According to PBEsol ΔSCF on r2SCAN+rVV10 geometries, a surface Ta atom (bonded to H and 10 Ta, and to Cl of the adsorbate; 0.1 Å above the adsorbate-free surface's top heavy atom) beside reacted HCl (split into Cl (on Ta) and H (on Ta)) on uncovered (110) face of tantalum (0.81 nm⁻² coverage) (remark: other products may be lower) has a Ta 4f7/2 core-level binding energy relative to EF (calibrated against one experimental peak) of 22.15 eV and a Ta 4f7/2 core-level shift with respect to the substrate line of 0.59 eV.